First-principles data

diffusion of the pair of substitutional S and a vacancy on Cu sites in bulk θ-CuAl2 by r2SCAN meta-GGA (remark: this method missed its lab check; the defect's lowest form includes an antisite, and might come apart; a path might leave an antisite behind) => migration energy 1.31 eV
a-SiO2 (4.1 OH/nm²), Cl atom (bonded to Nb; Cl-Nb 2.33 Å; one of 4 alike) of intact adsorbed NbCl5, coverage = 0.69/nm2 by r2SCAN ΔSCF on r2SCAN+rVV10 geometries (remark: not checked against measurements; one small patch, and a learned potential made the glass; the surface is metastable, as it has a lower form) => ΔBE Cl 2p3/2 vs. gaseous NbCl5 reference averaged over 5 Cl atoms bonded to Nb -1.35 eV, initial-state contribution to the Cl 2p3/2 XPS shift relative to Cl bonded to Nb in the isolated NbCl5 molecule, averaged over 5 such atoms -0.69 eV, final-state (screening) contribution to the Cl 2p3/2 binding-energy shift relative to Cl bonded to Nb in gaseous NbCl5, averaged over 5 such atoms -0.66 eV
amorphous In-Ga oxide (In:Ga = 1:5), Ga atom (bonded to 4 O; 3.37 Å from the defect) at interstitial H (charge +1; as a hydroxyl; nearest metals Ga at 2.4 Å, Ga at 2.5 Å, Ga at 2.6 Å, Ga at 3.0 Å and Ga at 3.4 Å) by r2SCAN meta-GGA (remark: not checked against measurements; a learned potential made the glass; without the cell's charged background, about 0.2 eV higher per unit of positive charge; with the core hole its sign may differ) => Ga 1s BE shift (initial state only) vs. mean Ga BE of the defect-free film -0.01 eV, initial-state ΔBE(Ga 1s) vs. the same atom without the defect -0.01 eV
amorphous In-Zn oxide (In:Zn = 5:1), O atom (bonded to 1 In and 2 Zn; 2.59 Å from the defect) at an O vacancy (charge +2; the missing O was bonded to 1 In and 2 Zn; nearest metals Zn at 2.0 Å, Zn at 2.1 Å, In at 2.3 Å, Zn at 3.2 Å and In at 3.6 Å) by r2SCAN meta-GGA (remark: such values missed their lab check; a learned potential made the glass; the sign means little, as η is near 1) => ¹⁷O QCC (C_Q) 4.22 MHz, asymmetry η_Q of the quadrupole coupling tensor 0.92
SiHI2 on the Si-terminated (110) surface of Mo3Si precovered with 4.4 Cl/nm², in-plane cell area 1.35 nm² by rev-vdW-DF2 (remark: the layer rearranges into a higher form than its reference, and a lower one may exist) => adsorbate net charge from Bader charge analysis -0.17 e, ΔΦ (after minus before adsorption) 0.01 eV, highest harmonic wavenumber of the adsorbate 2082 cm-1
zinc-blende InP [F-43m], In on the P site (In_P), charge -1, spin 1/2, about Cs symmetry, nucleus: In with 4 In at 2.63 to 2.79 Å, part of the defect and with the most spin by r2SCAN on HSE06 geometries (remark: the isotropic part lacks core polarization; in a test radical the isotropic part was over 25% off the all-electron value) => Fermi contact hyperfine parameter a of ¹¹⁵In -166 MHz, axial component of the ¹¹⁵In hyperfine tensor, (A∥ − a_iso)/2 140 MHz
m-HfO2, La at the Hf position adjacent to La at the Hf position (La_Hf–La_Hf), charge -1, spin 1/2, about C1 symmetry, nucleus: Hf with 7 O at 2.06 to 2.20 Å, 2.16 Å from the atom with the most spin by HSE06 hybrid DFT (remark: this charge is never the stable one; the isotropic part lacks core polarization) => isotropic hyperfine coupling constant of ¹⁷⁷Hf -19.0 MHz, axial part (A∥ − A_iso)/2 of the ¹⁷⁷Hf hyperfine tensor -0.73 MHz
inward diffusion of P at the Ru(10-11) surface, 1.5 P atoms/nm², from its most stable site on the surface to that 2.15 to 4.3 Å deep by RPBE on rescaled rev-vdW-DF2 geometries (remark: not checked against measurements; the saddle leads to a state with a displaced host atom) => E_a (overall, without ZPE) 5.50 eV
a-In–Ga–Zn–O with cation ratio In:Ga:Zn = 2:1:2, O atom (bonded to 3 In and 1 Zn; 3.60 Å from the defect) at interstitial H (charge -1; as H on metal; nearest metals Zn at 1.7 Å, Zn at 1.7 Å, In at 3.2 Å, In at 3.2 Å and Zn at 3.5 Å) by HSE06 on r2SCAN geometries (remark: such values missed their lab check; a learned potential made the glass; usually not the lowest form at this charge) => ¹⁷O QCC (C_Q) -2.84 MHz
SiH4* → SiH3* + H* on Cp-precovered Mo(110) (2.3 Cp/nm²), in-plane cell area 1.75 nm² by RPBE//rev-vdW-DF2 (remark: an adsorbed state may be short-lived; it may split as it lands) => E_a from the adsorbed reactant 0.02 eV
free-standing GeO2(101) thin film (rutile, P42/mnm, 6 cation layers), 2×1 lateral supercell (A = 46 Å²), top and bottom surfaces each carrying 2 HF by r2SCAN+rVV10 (remark: not checked against measurements) => surface energy γ (mean of both faces, relative to the crystal and free HF at 0 K) 0.59 J m-2, 0 K formation energy E_f relative to bulk rutile (P42/mnm) and HF(g) 141.2 meV per cation, average adsorption energy E_ads per HF molecule, referenced to the clean slab (negative if favourable) -2.137 eV
complex of Ni_W and a nearby H adatom in unsupported monolayer 2H-WSe2 by HSE06 hybrid DFT (remark: the spin is unsure; such sites, shapes and spins missed their lab check) => N_↑ − N_↓ (q = -2) 1 μB
a-In–Ga–Zn–O with cation ratio In:Ga:Zn = 4:1:1, mean spectrum of 8 random O atoms, defect-free, melt-quenched sample 5, broadened by 1 eV, energy scale aligned to the experimental peak of ZnO by LAK with a full core hole on r2SCAN geometries (remark: such values missed their lab check; a learned potential made the glass) => leading-edge position of the O K-edge XAS at σ_abs = 0.25 Mb 531.60 eV, center of mass of the O K-edge XAS spectrum between 528 and 548 eV 538.30 eV, O K-edge XAS peak position (1st of 2 peaks) 533.6 eV, photon energy of O K-edge absorption peak 2 of 2 539.0 eV
HfZrO4 [Pc], N on O's site next to Y on Hf's site, polar orthorhombic phase, Hf and Zr in alternate (001) planes, charge +3, spin 1/2, on the O site with 2 Hf and 1 Zr at a mean 2.11 Å, about C1 symmetry, nucleus: O with 2 Zr at 2.13 to 2.25 Å and 2 Hf at 2.13 to 2.34 Å, 2.53 Å from the atom with the most spin by r2SCAN on HSE06 geometries (remark: in a test radical the isotropic part was over 25% off the all-electron value) => ¹⁷O A_iso -4.81 MHz, ¹⁷O anisotropic HFCC A_aniso (A∥ = A_iso + 2A_aniso) -3.59 MHz
zircon-type HfSiO4, Al at the Si position adjacent to Ti at the Hf position (Al_Si–Ti_Hf), ground-state configuration in each charge state by DD-r2SCAN (remark: not checked against measurements) => lowest principal value of the elastic dipole tensor for q = -1, E_F = E_VBM (positive = expansive) -5.5 eV, middle eigenvalue of the elastic dipole tensor, charge state -1, E_F at the valence band maximum (positive for lattice expansion) -5.0 eV, largest eigenvalue of the defect force-dipole tensor at charge -1, with the Fermi level at the valence band edge (positive when the defect expands the lattice) 5.2 eV
subsurface interstitial B beneath the ferromagnetic Ni(111) surface, areal boron concentration 2.1 nm⁻², lowest-energy configuration with the atom in the first 2.15 Å below the surface by RPBE on rescaled rev-vdW-DF2 geometries (remark: the same calculation in rev-vdW-DF2 missed its lab check on pure metals) => solution energy of boron with respect to gaseous BH3 less 3/2 H2 (exothermic negative) -0.88 eV, energy relative to adsorbed B -0.63 eV
an O vacancy near the interface of SiO2 on GaN(1-100), 2.3 Å into the amorphous SiO2 from interface 1, at a site bonded to 2 Si by HISS (remark: one site in one model; the same calculation in HSE06 missed its lab check) => ε(+2/0) − E_VBM, GaN 1.77 eV
uncoated beta-Ga2O3(010), ordered monolayer of the phosphonic acid C4H11O3P (R-PO(OH)2 → RPO3H* + H*, R = butyl, H* on a surface anion), molecules packed at 2.91 per nm², 2 to a cell by optB88-vdW on rev-vdW-DF2 geometries (remark: not checked against measurements; the uncoated surface has a lower, rebuilt form; protons moved, so the layer isn't quite the equation's product; includes a rearrangement of the surface) => average reaction energy per adsorbate (uncoated surface and gas as reference, negative = favourable) -4.28 eV
Al3Ir [P6_3/mmc], freestanding [10-10]-oriented nanowire, 0.56 nm in diameter,, 12 atoms per unit cell, composition Al9Ir3 by r2SCAN meta-GGA (remark: partly reconstructed from the ideal cut) => calculated bandgap 0.14 eV
Ge(100)-(2×1), with one OH and one H on each dimer, and every OH on the same side of the row, C atom (in C4H10AlO; bonded to H, O and 2 C) of the adsorbed product of the step O-H* + AlMe2(OiPr) → O-AlMe(OiPr)* + CH4, coverage 0.78 per nm² by HSE06 ΔSCF on r2SCAN+rVV10 geometries (remark: not checked against measurements; the product may have lower forms) => C 1s XPS chemical shift vs. C bonded to H, O and 2 C in gaseous dimethylaluminium isopropoxide -1.28 eV
Al3Ti [I4/mmm], isolated 0.91 nm thick (112) slab, D0₂₂ structure, 4 atomic layers, 300 K, current along [11-1] by PBEsol on rescaled r2SCAN geometries (remark: not checked against measurements; functionals differ widely on its moments) => ballistic conductance per unit width 5.25 G₀/nm, ballistic conductance per unit cross-sectional area 0.445 ×10¹⁵ S/m², area-normalized ballistic conductance relative to bulk 0.866, σ/σ_bulk (same constant τ) 0.562
Mo(NH3)(PF3)4_ads → Mo(PF3)4_ads + NH3_ads on Mo2N(001) (β phase, Mo/N surface termination) by harmonic transition-state theory on r2SCAN+rVV10//rev-vdW-DF2 (remark: the same calculation in rev-vdW-DF2 missed its lab check on barriers; further bonds break past the saddle) => decadic logarithm of the forward rate coefficient in s⁻¹ at 200 °C 9.5, decadic logarithm of the forward rate coefficient in s⁻¹ at 300 °C 10.1, decadic logarithm of the forward rate coefficient in s⁻¹ at 400 °C 10.5
gas-phase protolysis TiCpCl3 + HI → TiCl3I + CpH by ωB97M-V//ωB97X-D3(BJ) => ratio of the Eckart tunneling-corrected to the uncorrected rate constant for the highest TS at 100 °C 1.1, ratio of the Eckart tunneling-corrected to the uncorrected rate constant for the highest TS at 200 °C 1.1, ratio of the Eckart tunneling-corrected to the uncorrected rate constant for the highest TS at 300 °C 1, ratio of the Eckart tunneling-corrected to the uncorrected rate constant for the highest TS at 400 °C 1
tetragonal BaTiO3(001) thin film (space group P4mm) with platinum (001) top and bottom electrodes shorted together, 17 cation planes thick, ending in TiO2, fcc Pt strained to fit the film, abrupt single-domain model, with Hf in place of all the outermost cations at its top interface, polarized toward the top interface, at the interface that the polarization points toward by r2SCAN+rVV10 (remark: not checked against measurements) => number of contacts per unit area between film Hf and electrode Pt atoms 25.4 per nm², min. contact length (film Hf to electrode Pt) 2.93 Å, ⟨d⟩ of Hf(film)–Pt(electrode) contacts 2.93 Å
Si–N bond cleavage by F⁻ in the silicon nitride cluster model SiF3-N(SiH3)2 in aqueous solution, associative attack at 1 molar etchant, with 2 more water molecules included explicitly by LC-ωPBE-D3(BJ)/SMD//B3LYP-D4 (remark: this method missed its lab check; ωB97M-V's Si-N barriers are far below those from measured etch rates) => Δ‡G at 25 °C (greatest increase from the reactants or any preceding local minimum) 50.3 kJ mol⁻¹, log10 k (Eyring, per bond, k in s⁻¹, 25 °C, 1 M etchant) 4.0
Si on Hf's site near the interface of HfO2/SiO2 on Si(001), 4.5 Å into the amorphous HfO2 from interface 3, the second interface of SiO2 with HfO2, at a site bonded to 7 O, Fermi level at the VBM of Si, against Si and hcp Hf by r2SCAN meta-GGA (remark: one site in one model; includes a wider rearrangement of the stack; not converged with the cell's size; not checked against measurements) => formation energy (q = 0) 3.76 eV
threefold-coordinated Ge with two Si and one Ge neighbours and an unpaired dangling bond, near SiO2 on relaxed Si0.5Ge0.5(001), 1.4 Å into the Si0.5Ge0.5 from interface 1, total charge +1, reaction: Ge-H + H on an anion → bare Ge + H2 by HSE06 + transition-state theory with a kT/h prefactor (remark: one path at one site in one model; this method missed its lab check) => log10(k_reverse [s⁻¹]) at 125 °C, incl. ZPE 8.3, log10(k_reverse [s⁻¹]) at 400 °C, incl. ZPE 10.4
B-site-doped BAs (F-43m) with 5.7×10²⁰ Sn atoms per cm³ (1.56% of that sublattice), periodically repeated neutral dopants, lattice constants fixed at the undoped r2SCAN values, no SOC by TASK on r2SCAN geometries (remark: not checked against measurements) => VBM shift upon doping, with host-core alignment 0.000 eV, VBM spectral weight 98 %, Sn character of the VBM 1.4 %, change in CBM energy due to doping, with the host atom cores as reference -0.069 eV, Bloch spectral weight of the CB edge 98 %, CBM weight on Sn 2.9 %
an extra O atom in amorphous TiB2, in one cell, at the highest saddle of the easiest endless path, with nearby atoms B 1.45, Ti 1.95, Ti 2.06, Ti 2.43 Å away, without zero-point energy by RPBE on rescaled r2SCAN geometries (remark: not checked against measurements; the glass itself settled at a saddle, which makes this unsure; an unconverged hop may be higher; a lower path may have been missed; for H in metallic glasses such barriers are mostly above the measured ones; a learned potential made the glass) => per-atom permeation barrier with respect to gaseous triplet O2 1.00 eV
a-In–Ga–Zn–O with cation ratio In:Ga:Zn = 5:1:3, O atom (neighbours In at 2.10 Å (which has 5 O), In at 2.13 Å (6 O), In at 2.17 Å (6 O), In at 2.55 Å (6 O)), defect-free, melt-quenched sample 5, broadened by 1 eV, energy scale aligned to the experimental peak of ZnO by r2SCAN with a full core hole (remark: such values missed their lab check; a learned potential made the glass) => leading-edge position of the O K-edge XAS at σ_abs = 0.25 Mb 531.20 eV, center of mass of the O K-edge XAS spectrum between 528 and 548 eV 538.20 eV, O K-edge XAS peak position (1st of 3 peaks) 533.1 eV, photon energy of O K-edge absorption peak 2 of 3 539.0 eV, photon energy at the 3rd of 3 O K-edge absorption maxima 544.0 eV
amorphous GeSe, reaction Ge-Se + NH3 → Ge-NH2 + H-Se of one molecule with one Ge-Se bond, at one 2.4 Å bond picked as typical, with the attacked Ge bonded to 2 Se and 2 Ge, and the leaving Se to 2 Ge at an angle of 94° to the bond by r2SCAN on r2SCAN+rVV10 geometries (remark: the same calculation in r2SCAN+rVV10 missed its lab check on reaction energies; a learned potential made the glass; other bonds change too) => ΔE_r with respect to the isolated gas molecule and the empty glass host (exothermic if < 0) 1.51 eV
(0001) slab in vacuum with 7 cation layers cleaved from bulk wurtzite ZnO (space group P6_3mc), 2×2 cell, with 2 × (OH⁻ added on the positive face and H⁺ added on the negative face), doped with 2 N for O and 1 O vacancy per 36 Å² cell, dopants in the middle layers by r2SCAN on r2SCAN+rVV10 geometries (remark: not checked against measurements; unsure, as the film's gap is nearly or fully closed in r2SCAN+rVV10; sensitive to the arrangement of H; its sign can depend on which middle layer the dopants took) => change in E_vac(positive polar face) − E_vac(negative polar face) due to doping 0.07 eV